Mo₄NbTa in P3̄m1
functional: PBEsol
c33: 345.5 GPa
c44: 120.4 GPa
free-carrier plasma energy averaged over all directions: 7.800 eV
unscreened plasma energy in the basal plane: 7.785 eV
bare c-axis plasma frequency ωp,c: 7.830 eV
direction-averaged resistivity scaling figure of merit (ρ0λ): 7.128 10⁻¹⁶ Ω m²

Ca₂LiNS in P4/mmm
functional: PBEsol
c33: 129.8 GPa
c44: 37.46 GPa
median ħω of optical transitions: 4.978 eV
Hill-averaged Poisson ratio: 0.199
polycrystalline longitudinal elastic wave velocity vl: 7.263 km s⁻¹
vt (polycrystal): 4.452 km s⁻¹

Ni₄Nb in I4/m
functional: HSE06
c33: 289.5 GPa
c44: 110.4 GPa
Hill-averaged Poisson ratio: 0.347
polycrystalline longitudinal elastic wave velocity vl: 5.885 km s⁻¹
vt (polycrystal): 2.847 km s⁻¹
θD from elastic constants: 419.9 K

Ca2AgInSe4 in I-42m
functional: PBEsol
c33: 48.70 GPa
c44: 2.99 GPa
Hill-averaged Poisson ratio: 0.449
polycrystalline longitudinal elastic wave velocity vl: 3.379 km s⁻¹
vt (polycrystal): 1.033 km s⁻¹
θD from elastic constants: 111.8 K

ZnIr₂Ti in P4/mmm
functional: PBEsol
c33: 301.9 GPa
c44: 129.8 GPa
free-carrier plasma energy averaged over all directions: 3.065 eV
unscreened plasma energy in the basal plane: 2.848 eV
bare c-axis plasma frequency ωp,c: 3.459 eV
direction-averaged resistivity scaling figure of merit (ρ0λ): 33.91 10⁻¹⁶ Ω m²

InB₂P₂Sb in P3m1
functional: PBEsol
c33: 231.1 GPa
c44: 47.41 GPa
Hill-averaged Poisson ratio: 0.278
HV (empirical estimate): 7.147 GPa
polycrystalline longitudinal elastic wave velocity vl: 5.575 km s⁻¹
vt (polycrystal): 3.091 km s⁻¹

Ge₃C in R3̄m
functional: GFN1-xTB (tight binding)
c33: 194.4 GPa
c44: 37.41 GPa
Hill-averaged Poisson ratio: 0.354
HV (empirical estimate): 4.728 GPa
polycrystalline longitudinal elastic wave velocity vl: 5.191 km s⁻¹
vt (polycrystal): 2.469 km s⁻¹

ScGeSbSe₄ in R3m
functional: LDA
c33: 62.63 GPa
c44: 38.08 GPa
Hill-averaged Poisson ratio: 0.232